Calculated properties

MACE-MPA-0 (machine-learned potential) predicts that SrPbO2 (P-3m1) has a Voigt–Reuss–Hill shear modulus of 24.92 GPa, a VRH-averaged elastic modulus E of 67.45 GPa, a stiffness matrix element C11 of 111.2 GPa, a stiffness matrix element C12 of 77.63 GPa, a stiffness matrix element C13 of 34.86 GPa and a stiffness matrix element C33 of 174.7 GPa.
PET-OMat-S (machine-learned potential) gives Ge2Se5 (C2/m) a Voigt–Reuss–Hill shear modulus of 9.37 GPa, a VRH-averaged elastic modulus E of 23.33 GPa, a ν_H of 0.245, an isotropic aggregate V_P of 2.444 km s⁻¹, an isotropic aggregate V_S of 1.420 km s⁻¹ and a Debye temperature (elastic) of 155.3 K.
DFT-PBEsol predicts that CaInI3 (R3m) has a Voigt–Reuss–Hill shear modulus of 6.15 GPa, a VRH-averaged elastic modulus E of 16.10 GPa, a stiffness matrix element C11 of 22.56 GPa, a stiffness matrix element C12 of 9.02 GPa and a stiffness matrix element C13 of 10.82 GPa.
DFT-r2SCAN predicts that Ag2MgSnSTe3 (Cc) (on the lattice of Ag2CdSnSTe3) has a Voigt–Reuss–Hill shear modulus of 13.42 GPa, a VRH-averaged elastic modulus E of 36.09 GPa, a ν_H of 0.345, an isotropic aggregate V_P of 3.328 km s⁻¹ and an isotropic aggregate V_S of 1.618 km s⁻¹.
MACE-MPA-0 (machine-learned potential) gives AuAlSiSe4 (I-4) a Voigt–Reuss–Hill shear modulus of 16.23 GPa, a VRH-averaged elastic modulus E of 42.55 GPa, a stiffness matrix element C11 of 54.65 GPa, a stiffness matrix element C12 of 25.95 GPa, a stiffness matrix element C13 of 31.72 GPa and a stiffness matrix element C33 of 50.25 GPa.
PET-OMat-S (machine-learned potential) gives Hg2Be2SeTe3 (P3m1) a Voigt–Reuss–Hill shear modulus of 19.90 GPa, a VRH-averaged elastic modulus E of 51.74 GPa, a stiffness matrix element C11 of 61.97 GPa, a stiffness matrix element C12 of 27.17 GPa, a stiffness matrix element C13 of 30.92 GPa and a stiffness matrix element C33 of 95.86 GPa.
PET-OMat-S (machine-learned potential) predicts that FeRh4AuGa2 (P4/mmm) has a Voigt–Reuss–Hill shear modulus of 53.04 GPa, a VRH-averaged elastic modulus E of 145.3 GPa, a stiffness matrix element C11 of 270.8 GPa, a stiffness matrix element C12 of 110.8 GPa, a stiffness matrix element C13 of 175.7 GPa and a stiffness matrix element C33 of 212.8 GPa.
SevenNet-l3i5 (machine-learned potential) predicts that Sr2NiO4 (Fd-3m) has a Voigt–Reuss–Hill shear modulus of 29.26 GPa, a VRH-averaged elastic modulus E of 79.36 GPa, a stiffness matrix element C11 of 143.7 GPa, a stiffness matrix element C12 of 65.99 GPa, a stiffness matrix element C44 of 24.17 GPa and a ν_H of 0.356.
PET-OMat-S (machine-learned potential) predicts that FeCoPd4 (P21/m) has a Voigt–Reuss–Hill shear modulus of 60.80 GPa, a VRH-averaged elastic modulus E of 153.1 GPa, a ν_H of 0.259, an isotropic aggregate V_P of 4.210 km s⁻¹, an isotropic aggregate V_S of 2.402 km s⁻¹ and a Debye temperature (elastic) of 328.2 K.
EAM (force field) predicts that Co2Pd2Ni3 (R3m) has a Voigt–Reuss–Hill shear modulus of 59.81 GPa, a VRH-averaged elastic modulus E of 159.8 GPa, a stiffness matrix element C11 of 258.0 GPa, a stiffness matrix element C12 of 121.0 GPa, a stiffness matrix element C13 of 104.8 GPa and a stiffness matrix element C33 of 281.2 GPa.
SevenNet-l3i5 (machine-learned potential) predicts that Rh21CoPt2 (Immm) has a Voigt–Reuss–Hill shear modulus of 96.71 GPa, a VRH-averaged elastic modulus E of 258.6 GPa, a ν_H of 0.337, an isotropic aggregate V_P of 5.567 km s⁻¹, an isotropic aggregate V_S of 2.761 km s⁻¹ and a Debye temperature (elastic) of 380.7 K.
PET-OMat-S (machine-learned potential) gives InGa3AsSb3 (Amm2) a Voigt–Reuss–Hill shear modulus of 26.31 GPa, a VRH-averaged elastic modulus E of 65.96 GPa, a ν_H of 0.254, a calculated Vickers hardness (empirical relation) of 3.972 GPa, an isotropic aggregate V_P of 3.877 km s⁻¹ and an isotropic aggregate V_S of 2.227 km s⁻¹.
MEAM (force field) predicts that Mn2Fe9Co (P-6m2) has a Voigt–Reuss–Hill shear modulus of 46.71 GPa, a VRH-averaged elastic modulus E of 128.5 GPa, a stiffness matrix element C11 of 236.4 GPa, a stiffness matrix element C12 of 149.6 GPa, a stiffness matrix element C13 of 123.6 GPa and a stiffness matrix element C33 of 278.4 GPa.
MACE-MPA-0 (machine-learned potential) predicts that V2Cu3Pd3 (Fmmm) has a Voigt–Reuss–Hill shear modulus of 66.21 GPa, a VRH-averaged elastic modulus E of 173.5 GPa, a ν_H of 0.310, an isotropic aggregate V_P of 5.135 km s⁻¹, an isotropic aggregate V_S of 2.693 km s⁻¹ and a Debye temperature (elastic) of 372.9 K.
PET-OMAD-S (machine-learned potential) predicts that La4IrSeS2 (P2/m) has a Voigt–Reuss–Hill shear modulus of 15.82 GPa, a VRH-averaged elastic modulus E of 44.60 GPa, a ν_H of 0.410, an isotropic aggregate V_P of 3.799 km s⁻¹, an isotropic aggregate V_S of 1.486 km s⁻¹ and a Debye temperature (elastic) of 169.7 K.
rVV10 predicts that C6H4BCl3N2S (C2/m) has a Voigt–Reuss–Hill shear modulus of 4.72 GPa, a VRH-averaged elastic modulus E of 12.74 GPa and a ν_H of 0.349.